Computed values

1. cubic InNbZr6 in Pm-3: DFT-r2SCAN (remark: metallic, and in good metals electrons carry most of the heat) ratio of bulk modulus to shear modulus 3.12, speed of longitudinal sound waves 4.52 km s⁻¹, sound velocity v_T (shear mode) 2.14 km s⁻¹, mean sound velocity v_m 2.41 km s⁻¹, Debye temperature 255 K, amorphous limit of the lattice thermal conductivity 0.62 W m-1 K-1
2. tetragonal Cu2Bi2CaO4Te2 in I4/mmm: r²SCAN+rVV10 computed band gap 0.00 eV
3. orthorhombic Sc7PS5 in Cmcm: DFT-r2SCAN (ρλ)_max (worst transport axis) 37.4 ×10⁻¹⁶ Ω m², charge-current spin polarization P_j 9 %
4. orthorhombic InCuTeS in I2_12_12_1: DFT-HSE06 computed band gap 0.81 eV